formula & space group & case & method & calculated Eg^dir [eV] \\
\hline
trigonal Cs4Sn3PbSb4 & No. 156 & -2.4% biaxial strain parallel to (10-10) & GW (G0W0 from r²SCAN) & 0.507 \\